formula  symmetry  case  method  remark  result
Cs2Rb2OAt2  I4/mmm, #139  (100) surface, 8.5 Å film  r²SCAN+D4  -  ionization potential (IP) 2.7 eV
6R-TaSe2  R3m, #160  chromium incorporated on the tantalum sublattice (Cr_Ta) (site 1 of 2), 1 in 8  HSE06  doubtful: the k-mesh, or the interpolation on it, may be too coarse  net magnetic moment of the simulation cell (spin only) 2.93 μB
Ta2MoPd  P4/mmm  (110) surface, 6.9 Å film  HSEsol  doubtful: it includes the strain energy of another functional's geometry  specific surface energy 2.6 J m-2
BaPt2In  P63/mmc  (11-20) surface, 11.6 Å film  PBEsol  -  electron work function 3.3 eV
NiAl2O4  I4_1/amd, #141  gold incorporated on the nickel sublattice (Au_Ni), 1 in 4  PBEsol+DMFT  -  long-time d-shell moment in the paramagnet (maximum over sites) 1.941 μB; instantaneous d-shell moment (maximum over sites) 1.960 μB
YPt9Ga2  P4/mmm, #123  neutral interstitial hydrogen atom (H_i), 24-atom cell  r2SCAN  -  electronic density of states near the Fermi level (within about 0.4 eV) 0.485 states/eV per atom
Sr2AuN  R-3m, #166  (11-20) surface, 5.7 Å film  r²SCAN+SOC  doubtful: it includes the strain energy of another functional's geometry  specific surface energy 0.8 J m-2
PdCu4Zn5  P4/mmm, #123  -  MACE-MPA-0 (machine-learned potential)  -  E_form -0.2 eV/atom
Ti4MoC4  I4/m, #87  (100) surface, 13.5 Å film  SG4  doubtful: it includes the strain energy of another functional's geometry  specific surface energy 2.8 J m-2
In2Se  P6_3/mmc, #194  neutral indium-site vacancy (V_In), 24-atom cell, In-rich  PBEsol  -  formation energy E_f -0.1 eV
RhCoAl2  P4/mmm, #123  -  PBEsol+DMFT  -  long-time d-shell moment in the paramagnet (maximum over sites) 0.238 μB; instantaneous d-shell moment (maximum over sites) 1.359 μB; quasi-particle mass in units of the bare band mass 1.376
YCoSb2  P4/nmm, #129  (100) surface, 8.5 Å film  LDA  -  electron work function 4.2 eV
Pd2Au8Ag  -  thin (110)-oriented layer, about 8 Å thick (on the ordered crystal's own axes), with Ni for the outermost Au  r2SCAN  -  electronic density of states near the Fermi level (within about 0.2 eV) 0.382 states/eV per atom; spin polarisation of the electronic states near the Fermi level -21.25 %; maximum spin magnetic moment on a single atom 1.023 μB
V2MoCr  Fm-3m  -  OFR2  -  electronic density of states near the Fermi level (within about 0.4 eV) 1.033 states/eV per atom
Ba4Zr3O10  I4/mmm, #139  sodium incorporated on the barium sublattice (Na_Ba) (9-fold site), 1 in 8  r2SCAN  -  lattice parameter a 4.196 angstrom; unit-cell parameter c 30.17 angstrom; average distance from the impurity site to the 9 nearest atoms 2.917 angstrom; volume change per atom -0.673 %
Ag3SnSe3  R-3  neutral Sn-on-Ag antisite, 28-atom cell  PBEsol  -  electronic density of states near the Fermi level (within about 0.4 eV) 0.210 states/eV per atom
Ti6CuAl5  Cmmm, #65  neutral titanium-site vacancy (V_Ti) (next to 6 Al, 2 Cu and 4 Ti), 36-atom cell, from the pure elements  PBEsol  -  formation energy E_f 2.1 eV
GeBi4Te7  P-3m1, #164  sulfur incorporated on the tellurium sublattice (S_Te) (site 2 of 4), 1 in 21  r²SCAN+rVV10  -  substitution energy E_sub -0.1 eV
ordered Mg3In0.5Al0.5  P4/mmm, #123  cadmium incorporated on the magnesium sublattice (Cd_Mg) (next to 4 In and 8 Mg), 1 in 24  PBEsol  -  electronic density of states near the Fermi level (within about 0.4 eV) 0.410 states/eV per atom
Zr2RuPt3Si4  P-4m2, #115  niobium incorporated on the zirconium sublattice (Nb_Zr), 1 in 8  PBEsol  -  electronic density of states near the Fermi level (within about 0.4 eV) 0.303 states/eV per atom
MgCuP  P4/nmm  (001) surface, 18.3 Å film  HSE06  -  avg. NN distance rNN 2.517 angstrom; film thickness measured between the outermost atomic centers 16.22 angstrom; shortest interatomic distance d_min 2.438 angstrom
HfWSi  Pnma, #62  iridium incorporated on the tungsten sublattice (Ir_W), 1 in 8  PET-OMat-S (machine-learned potential)  -  substitution energy E_sub -0.5 eV
Mg5In6Al  Immm, #71  (001) surface, 6.8 Å film  HSE06  -  electron work function 4.0 eV
Ir3RhAl4  I4/mmm, #139  (100) surface, 4.2 Å film  PBEsol  -  specific surface energy 2.4 J m-2